DFT results

a 6-atom Sb cluster on Ru(0001), with a full layer of H in fcc hollows (lowest flat-lying form) was studied in r²SCAN+rVV10, where its shortest intracluster Sb–Sb distance equals 3.02 Å, its shortest bond length to surface H equals 2.17 Å, its Bader charge transfer from the cluster to the support (positive when the cluster loses electrons) equals 1.49 e, its μ_spin(cluster), Hirshfeld equals 0.0 μB and its adhesion energy relative to the free cluster frozen in its supported geometry (positive = bound) equals 9.37 eV.